DFT results

Task: estimate the PBE0-D3(BJ)/SMD//B3LYP-D4 result for the aqueous cleavage of the Ge-N bond of GeF3-NH2 (a cluster model of the oxidised surface of a nitride of Ge) by H3PO4 (3 further explicit waters, etchant at 1 mol/L, associative path) (remark: this method missed its lab check).
Answer: ΔG of the reactant complex vs. separated reactants (25 °C) 23.3 kJ mol⁻¹, G(first intermediate, adduct) − G(separated reactants) at 25 °C -50.6 kJ mol⁻¹, ΔG of TS2 vs. separated reactants (Ge–O formation, 25 °C) -30.8 kJ mol⁻¹, ΔG(separated reactants → adduct Int2) at 25 °C -89.0 kJ mol⁻¹, Gibbs free energy at 25 °C of the 3rd activated complex (Ge-N bond scission plus 3 hydrogen transfers) minus that of the isolated reactants 0.1 kJ mol⁻¹ and G_rel of the product complex (25 °C, reference: infinitely separated reactants) -77.5 kJ mol⁻¹

Q: What does HSE06 ΔSCF give for an O atom (bonded to 2 Si at 1.65 Å with an angle of 125°; 2.5 Å from the defect's centre; 1.4 Å into the Si0.75Ge0.25 from the interface) at interstitial H (charge 0; spin moment 1 μB; 0.6 Å into the amorphous SiO2 from the interface) in a stack of SiO2 on Si0.75Ge0.25(001) strained to Si (remark: atoms' shifts narrowly missed their lab check; one small model of the interface; the alloy is an ordered stand-in; the mean of any spin-split line; includes a wider rearrangement of the stack; includes this model's interface dipole)?
A: The core-level shift (CLS) of O 1s from its mean binding energy inside the pristine (defect-free) amorphous SiO2 is -1.32 eV.